We ran r²SCAN on Ag2ZnSiS3Se (Cm) and found that its volume per atom is 21.5 Å³/atom.